First-principles data

YBiO4 (I41/a, tetragonal), n-type carriers by HSE06 + SOC => thermoelectric power (TEP) at 300 K with doping of 1e+18 per cubic centimetre -378 uV/K, thermoelectric power (TEP) at 300 K with doping of 1e+19 per cubic centimetre -190 uV/K, thermoelectric power (TEP) at 300 K with doping of 1e+20 per cubic centimetre -59 uV/K